DFT results

PET-MAD-S 1.6+D3(BJ) (machine-learned potential) gives trigonal Al2 Ga1 P3 (#156) a κl,avg (300 K) of 53.75 W/mK, a κL perpendicular to c at 300 K of 60.93 W/mK, a κph ∥ c at 300 K of 39.40 W/mK and a κl,avg (300 K, no isotope scattering) of 55.08 W/mK.

PET-OMAD-S (machine-learned potential) gives ScInN2 (Pmmn) (-3% uniaxial strain along [001]) a κl,avg (300 K) of 11.81 W/mK and a κl,avg (300 K, no isotope scattering) of 11.82 W/mK.

r2SCAN predicts that rhombohedral ordered Hg0.8Cd0.2S (#160) (remark: doubtful) has a κl,avg (300 K) of 0.837 W/mK, a κph ∥ c at 300 K of 0.569 W/mK and a κl,avg (300 K, no isotope scattering) of 0.841 W/mK.

PET-OMAD-S (machine-learned potential) predicts that trigonal Cd1 Mg1 S1 Se1 (#156) has a κl,avg (300 K) of 7.884 W/mK, a κL perpendicular to c at 300 K of 8.604 W/mK, a κph ∥ c at 300 K of 6.443 W/mK and a κl,avg (300 K, no isotope scattering) of 8.114 W/mK.

PET-OMat-S (machine-learned potential) predicts that trigonal Al2 In1 N3 (#156) (-2% uniaxial strain along [0001]) has a κl,avg (300 K) of 73.70 W/mK, a κL perpendicular to c at 300 K of 88.29 W/mK, a κph ∥ c at 300 K of 44.54 W/mK and a κl,avg (300 K, no isotope scattering) of 74.17 W/mK.

r2SCAN gives 4H-zinc monosulfide a κl,avg (300 K) of 30.52 W/mK, a κL perpendicular to c at 300 K of 30.84 W/mK, a κph ∥ c at 300 K of 29.86 W/mK and a κl,avg (300 K, no isotope scattering) of 33.70 W/mK. As measured, ZnS (wurtzite, P63mc) has a thermal conductivity of 27 W/(m K) (in the basal plane). As measured, ZnS (zincblende, F-43m) has a thermal conductivity of 0.264 W/(cm K) (273 K) and a thermal conductivity of 26.4 W/(m K) (273 K, natural mineral).

r2SCAN predicts that zircon-type titanium orthosilicate has a κl,avg (300 K) of 10.22 W/mK, a κL perpendicular to c at 300 K of 10.73 W/mK, a κph ∥ c at 300 K of 9.200 W/mK and a κl,avg (300 K, no isotope scattering) of 10.29 W/mK.

PET-MAD-S 1.6 (machine-learned potential) predicts that tetragonal As2 In3 Sb1 (#119) has a κl,avg (300 K) of 12.30 W/mK, a κL perpendicular to c at 300 K of 13.12 W/mK, a κph ∥ c at 300 K of 10.66 W/mK and a κl,avg (300 K, no isotope scattering) of 12.33 W/mK.